DFT results

Crystal	Symmetry	Functional	⟨d⟩ from the Sn site to its 10 NNs [Å]
ordered WGe0.5Sn1.5	Cm, no. 8	DFT (r2SCAN)	2.940